According to r²SCAN+rVV10, C at the coincidence interface of Cu(111) with two sheets of 2H-MoS2 (most stable interstitial site, one solute atom per 1.04 nm², matched at 19:12 surface cells, rotated by 6.6°, MoS2 strained by -0.2% and -0.2%) (remark: not checked against measurements; an idealized interface, with no sites tried inside the MoS2) has a segregation energy from an interstitial site in bulk Cu (negative if bound) of -0.23 eV.
According to DFT (r2SCAN), boron at the coincidence interface of copper (111) with silicon-terminated 3C-SiC(111) (most stable interstitial site, one solute atom per 0.72 nm², matched at 13:9 surface cells, rotated by 13.9°, SiC strained by -1.4% and -1.4%) (remark: not checked against measurements; an idealized interface, with no sites tried inside the SiC) has a segregation energy from an interstitial site in bulk Cu (negative if bound) of -0.99 eV.